First-principles data

| formula | space group | system | lab value | functional | remark | calculated E_gap [eV] |
|---|---|---|---|---|---|---|
| NiGe (nickel germanide) | #59 | using the NiSi cell parameters | - | LDA | - | 0.00 |
| Pb2Ag2SeTeF2 | #99 | - | - | PBE0 | - | 2.35 |
| SnS2 (tin disulfide) | #58 | - | SnS2 (P-3m1): band gap = 2.22 eV (single crystal, n-type, grown by chlorine vapor transport) | LDA | doubtful: it relaxed to a cell whose proportions differ from the given one's by over 8% | 0.00 |
| FrCs2I3Cl6 | #12 | - | - | r2SCAN | - | 2.54 |